Task: estimate the HSE06-D3(BJ)//r2SCAN+rVV10 with a ωB97M-V cluster correction result for the reaction NH2* → NH* + H* (decomposition of an adsorbed fragment; the group's H moves to a surface C atom that is two bonds from its site) at two neighbouring top atoms (C-NH2 and bare C) on otherwise H-covered diamond(111) surface (0.88 nm² surface cell) (remark: r2SCAN+rVV10 missed its lab check on barriers).
Answer: activation barrier 1.55 eV and reverse barrier 1.55 eV

Task: estimate the r2SCAN on r2SCAN+rVV10 geometries result for the reaction As-Se + HCl → As-Cl + H-Se of one molecule with one As-Se bond in amorphous phase of As₂Se₃ (at one 2.4 Å bond picked as typical, with the attacked As bonded to 3 Se, and the leaving Se to 1 Se and 1 As at an angle of 97° to the bond) (remark: barely checked against measurements; a learned potential made the glass; other bonds change too; probably about 0.2 eV too low, to judge by coupled cluster on molecules; the highest of 2 saddles).
Answer: activation barrier (from the molecule's lowest state beside the bond) 1.32 eV

Task: estimate the r2SCAN+rVV10 result for the reaction H(g) + NH2* → NH* + H2(g) (abstraction by a radical) at a surface Si atom on otherwise H-saturated 3C-SiC(001)-2×1 slab (H* on an Si next to the site, 1.52 nm² cell) (remark: this method missed its lab check on barriers; an electron probably moves on adsorption; the surface has already gained unpaired spins).
Answer: activation barrier (from the adsorbed state) 1.09 eV

Q: What does RPBE//r2SCAN+rVV10 give for the ligand transfer O* + SiF4 → O-SiF3* + F*, which hands F to a top Hf atom (originally bonded to 6 O) on bare monoclinic HfO2(-111) (1.31 nm² cell) (remark: not checked against measurements; a higher saddle may lie on the way; the saddle covers only a later part of the step)?
A: The activation barrier (from the adsorbed state) is -0.02 eV and the transition-state energy (relative to the separated reactants) is -0.50 eV.

Task: estimate the rev-vdW-DF2//r2SCAN+rVV10 result for the etch step (*Ge)2(*GeBr)GeBr + Cl(g) → (*Ge)2GeBrCl + *GeBr• (Cl• breaking the Ge-Ge dimer bond) on Ge(100)-(2×1):Br with one Br on each dimer atom (surface unit cell of 1.28 nm²) (remark: r2SCAN+rVV10 missed its lab check on barriers; a barrierless path may exist; its electronic state is in doubt; semilocal DFT tends to lower or remove radicals' barriers).
Answer: activation barrier (from the start of the path) 0.15 eV and overall barrier (largest rise from any state to a later one) 0.17 eV

Q: What does HSE06-D3(BJ)//r2SCAN+rVV10 with a ωB97M-V cluster correction give for the reaction Si-H* + AlMe2Cl → Si-Me* + AlHMeCl (ligand's swap with surface hydrogen) on H-terminated Si(100)-(2×1) with one H per dimer atom (1.18 nm² surface cell) (remark: not checked against measurements)?
A: The activation barrier (from the adsorbed state) is 1.20 eV, the transition-state energy (relative to the separated reactants) is 0.56 eV, the reverse barrier (from the adsorbed products) is 1.11 eV and the overall barrier (largest rise from any state to a later one, desorption included) is 1.20 eV.

Q: What does ωB97M-V//r2SCAN+rVV10 give for the etch step (*O)3SiF + HF(g) + HF(g) → (*O)2SiF2 + *OH + HF(g) (HF breaking the Si-O back bond, with a second HF as the proton's relay) on amorphous SiO2 with 4.1 OH per nm² (at a site where one Si atom starts bonded to F at 1.59, O at 1.60, O at 1.62, O at 1.63 Å, 1.45 nm² cell) (remark: r2SCAN+rVV10 missed its lab check on barriers; a higher saddle may lie on the way; one patch of a glass that a learned potential made; one site of one small amorphous model; the reference surface relaxed to a lower form; the surface is metastable, as it has a lower form)?
A: The activation barrier (from the adsorbed state) is 1.16 eV, the transition-state energy (relative to the separated reactants) is 0.09 eV and the reverse barrier (from the adsorbed products) is 1.57 eV.

Task: estimate the HSE06-D3(BJ)//r2SCAN+rVV10 result for the reaction O-GaEt2* + N2O → O-GaEt(OEt)* + N2 (oxidant's insertion; following O-H* + GaEt3 → O-GaEt2* + C2H6; the grafted Ga is bonded to one O and one OH of the surface) on hydroxylated β-Ga₂O₃(010) with 5.8 terminal and 5.8 bridging OH/nm² (surface cell area 1.37 nm²) (remark: not checked against measurements).
Answer: activation barrier (from the adsorbed state) 2.35 eV, transition-state energy (relative to the separated reactants) 2.04 eV, reverse barrier (from the adsorbed products) 5.51 eV and overall barrier (largest rise from any state to a later one, desorption included) 2.35 eV

Q: What does r2SCAN on r2SCAN+rVV10 geometries give for the reaction Si-O + NH3 → Si-NH2 + H-O of one molecule with one Si-O bond in amorphous SiOₓ with x = 1.5 (modelled as Si44O66) (mean over 3 typical bonds) (remark: barely checked against measurements; the glass is a bond-switching model; probably about 0.2 eV too low, to judge by coupled cluster on molecules; at some sites it includes the molecule's move from another atom, where it may react more easily)?
A: The activation barrier (from the molecule's lowest state beside the bond) is 2.37 eV.

Task: estimate the r2SCAN+rVV10 result for the reaction Cl* + H* → HCl (ligand's removal by adsorbed hydrogen; following HCl → Cl* + H*) on clean aluminum (111) surface (surface cell area 1.10 nm²) (remark: not checked against measurements).
Answer: activation barrier 1.22 eV and reverse barrier (from the adsorbed products) 0.23 eV

Task: estimate the HSE06-D3(BJ)//r2SCAN+rVV10 result for the reaction S-H* + TiCl4 → S-TiCl3* + HCl (first ligand exchange) on zinc-blende ZnS(110) covered with one H₂S per outermost Zn, of which one third are split into SH and H (surface cell area 1.22 nm²) (remark: r2SCAN+rVV10 missed its lab check on barriers; the reference surface relaxed to a lower form).
Answer: activation barrier (from the adsorbed state) 0.78 eV, transition-state energy (relative to the separated reactants) -0.03 eV, reverse barrier (from the adsorbed products) 0.45 eV and overall barrier (largest rise from any state to a later one, desorption included) 0.78 eV

Q: What does HSE06-D3(BJ)//r2SCAN+rVV10 give for the reaction N-H* + Mn(iPr-amd)2 → N-Mn(iPr-amd)* + HiPr-amd (first ligand exchange; iPr-amd = N,N'-diisopropylacetamidinato) on β-Si₃N₄(0001) surface with 6.0 NH₂/nm² and 6.0 NH/nm² (surface cell area 1.50 nm²) (remark: r2SCAN+rVV10 missed its lab check on barriers; a higher saddle may lie on the way)?
A: The activation barrier (from the adsorbed state) is 0.51 eV, the transition-state energy (relative to the separated reactants) is -0.65 eV, the reverse barrier (from the adsorbed products) is 0.18 eV and the overall barrier (largest rise from any state to a later one, desorption included) is 1.27 eV.

Q: What does rev-vdW-DF2//r2SCAN+rVV10 give for the reaction C2H5* + H* → C2H6(g) (recombinative desorption) at an adatom and the nearest rest atom (N-C2H5 and In-H) on (0001)-oriented InN with a surface that is 2×2 reconstructed with N adatoms and otherwise covered by adsorbed hydrogen (surface cell area 1.30 nm²) (remark: r2SCAN+rVV10 missed its lab check on barriers)?
A: The activation barrier is 3.62 eV and the reverse barrier (from the adsorbed products) is 2.29 eV.

Q: What does r2SCAN+rVV10 give for the ligand transfer F* + Hacac → acac* + HF, which hands acac to a top Al atom (originally bonded to 5 F) on amorphous-phase AlF₃ (surface unit cell of 1.39 nm²) (remark: this method missed its lab check on barriers; a higher saddle may lie on the way; a lower path may exist; one site of one small amorphous model; the barrier may be largely the molecule's release from another site)?
A: The activation barrier (from the adsorbed state) is 1.68 eV, the transition-state energy (relative to the separated reactants) is -0.54 eV and the reverse barrier (from the adsorbed products) is 0.55 eV.

Task: estimate the RPBE//r2SCAN+rVV10 result for the reaction O-AlH2(NEtMe2)* + H2O → O-AlH(OH)(NEtMe2)* + H2 (co-reactant's ligand exchange; following O-H* + AlH3(NEtMe2) → O-AlH2(NEtMe2)* + H2; the grafted Al is bonded to one O and one OH of the surface) on hydroxylated alpha-Al₂O₃ (0001) surface with 15.3 bridging OH groups per square nanometre (surface cell area 1.37 nm²) (remark: r2SCAN+rVV10 missed its lab check on barriers; other bonds change too).
Answer: activation barrier (from the adsorbed state) 0.57 eV, transition-state energy (relative to the separated reactants) 0.41 eV and reverse barrier (from the adsorbed products) 1.21 eV

Task: estimate the r2SCAN+rVV10 result for the reaction H2Se(g) → SeH* + H* (dissociative adsorption; SeH goes to the In atom and H to the P atom) at two bonded surface atoms (bare In and bare P) on bare InP(110) surface (surface cell area 1.47 nm²) (remark: this method missed its lab check on barriers).
Answer: activation barrier (from the adsorbed state) 0.66 eV, transition-state energy (relative to the separated reactants) -0.27 eV and reverse barrier 1.12 eV

Task: estimate the RPBE//r2SCAN+rVV10 result for the reaction NH3 → NH2* + H* (dissociative adsorption) on GaAs(110) clean surface (surface cell area 1.35 nm²) (remark: r2SCAN+rVV10 missed its lab check on barriers).
Answer: activation barrier (from the adsorbed state) 2.01 eV, transition-state energy (relative to the separated reactants) 1.30 eV and reverse barrier 0.48 eV

Task: estimate the RPBE//r2SCAN+rVV10 result for the ligand transfer O* + Htfac → O-H* + tfac* (tfac = trifluoroacetylacetonate), which hands tfac to a top Ti atom (originally bonded to 5 O) on bare rutile TiO2(110) (1.15 nm² cell) (remark: not checked against measurements; sensitive to the slab's thickness; the barrier may be largely the molecule's release from another site).
Answer: activation barrier (from the adsorbed state) 0.24 eV, transition-state energy (relative to the separated reactants) 0.61 eV, reverse barrier 0.71 eV and overall barrier (largest rise from any state to a later one) 0.61 eV

Q: What does rev-vdW-DF2//r2SCAN+rVV10 give for the etch step *Zn + *OH + HF(g) → *Zn-F + H2O(g) (HF turning OH into H2O) on hydroxylated wurtzite ZnO(10-10), with 3.0 terminal OH, 3.0 bridging OH and 3.0 H2O per nm² (1.34 nm² supercell) (remark: not checked against measurements)?
A: The activation barrier (from the adsorbed state) is 0.19 eV, the transition-state energy (relative to the separated reactants) is -0.61 eV, the reverse barrier (from the adsorbed products) is 0.35 eV and the overall barrier (largest rise from any state to a later one, desorption included) is 0.67 eV.

Task: estimate the rev-vdW-DF2//r2SCAN+rVV10 result for the ligand transfer F* + AlCl(CH3)2 → Cl* + AlF(CH3)2, which hands Cl to a top Ga atom (originally bonded to 5 F; already with 1 Cl in place of as many F) on GaF₃(011̄2) slab at its fivefold-coordinated site (surface unit cell of 2.01 nm²) (remark: r2SCAN+rVV10 missed its lab check on barriers; a higher saddle may lie on the way; no saddle was found; other bonds change too; the ligand ends on another atom).
Answer: activation barrier (from the start of the path) 1.44 eV

Q: What does rev-vdW-DF2//r2SCAN+rVV10 give for the etch step *ZrCl + *O + HCl(g) → *ZrCl-Cl + *O-H, where Cl is shared with Zr (HCl splitting its H-Cl bond; once the site has reacted with 1 HCl) on bare monoclinic ZrO2(-111) (1.33 nm² cell) (remark: not checked against measurements; a barrierless path may exist; a higher saddle may lie on the way; no saddle was found)?
A: The activation barrier (from the start of the path) is 0.32 eV.

Task: estimate the rev-vdW-DF2//r2SCAN+rVV10 result for the reaction O-TiCl3* + H2O → O-TiCl2(OH)* + HCl (co-reactant's ligand exchange; following O-H* + TiCl4 → O-TiCl3* + HCl; the grafted Ti is bonded to one O and two OH of the surface) on hydroxylated hexagonal La₂O₃(0001) (10.0 OH nm⁻²) (surface cell area 1.20 nm²) (remark: r2SCAN+rVV10 missed its lab check on barriers; the barrier may be largely the molecule's release from another site).
Answer: activation barrier (from the adsorbed state) 0.95 eV, transition-state energy (relative to the separated reactants) 0.05 eV, reverse barrier (from an intermediate) 0.82 eV and overall barrier (largest rise from any state to a later one, desorption included) 1.39 eV

Task: estimate the HSE06-D3(BJ)//r2SCAN+rVV10 result for the reaction O-GaEt2* + H2O → O-GaEt(OH)* + C2H6 (co-reactant's ligand exchange; following O-H* + GaEt3 → O-GaEt2* + C2H6; the grafted Ga is bonded to one O and one OH of the surface) on hydroxylated bixbyite In₂O₃(111) (3.4 bridging OH nm⁻²) (surface cell area 1.78 nm²) (remark: r2SCAN+rVV10 missed its lab check on barriers; a higher saddle may lie on the way; the barrier may be largely the molecule's release from another site).
Answer: activation barrier (from the adsorbed state) 1.36 eV, transition-state energy (relative to the separated reactants) 0.32 eV and reverse barrier (from the adsorbed products) 1.35 eV

Q: What does RPBE//r2SCAN+rVV10 give for the reaction O-H* + SiMe3(NMe2) → O-SiMe3* + HNMe2 (first ligand exchange) on TiN(111), with a full layer of O in the places of the next N, and H on one O in three (surface cell area 0.93 nm²) (remark: r2SCAN+rVV10 missed its lab check on barriers; a higher saddle may lie on the way; the saddle covers only a later part of the step)?
A: The activation barrier (largest rise from a minimum to a saddle) is 1.92 eV.